Computed values

formula	symmetry	theory	volume [Å³/atom]
NaCr2Tc4O5F13	C2	r2SCAN+U	13
Pd₈Si	I4/mmm	r2SCAN	15
Mo₂CoNi₃Si₃	Pnma	r2SCAN	12
CaMgMo₂N₄	P2₁/m	r2SCAN	11